Computed values

* C₂H₃O₃⁻ = C₂H₂O₃²⁻ + H⁺ in water, ligand, in any protonation state: glycolate: LC-ωPBE-D3(BJ)/SMD//B3LYP-D4 with no outer waters and a literature proton hydration energy (remark: the same calculation in ωB97M-V/SMD missed its lab check; the method's mean absolute error on like measurements is 3.8 log units) −log K_a at 25 °C 28.4